Within r2SCAN ΔSCF on r2SCAN+rVV10 geometries, a surface Mo atom (bonded to 10 Mo, and to N of the adsorbate; 0.1 Å above the adsorbate-free surface's top heavy atom) beside intact adsorbed aniline on clean Mo(110) surface (θ = 0.89 nm⁻²) (remark: its lab check passed, but had no case like this) is found to have a Mo 3d5/2 core-level binding energy (CLBE, Fermi-level reference, aligned to one measured peak) of 227.87 eV, an EB(Mo 3d5/2) − EB(substrate Mo 3d5/2) of -0.03 eV, a Mo 3d5/2 initial-state shift vs. the substrate line of 0.11 eV and a ΔBE_final(Mo 3d5/2) vs. substrate peak of -0.14 eV.